Calculated properties

Compound & Space group & Theory & Density [g/cm3] & E_hull (compound itself excluded from the hull) [meV per atom] & Cohesive energy (E_coh) [eV atom⁻¹] & N(EF) [per eV per atom] \\
\hline
V6MnGa & Pm-3 & r2SCAN & 6.78 & 27 & 4.43 & 0.55 \\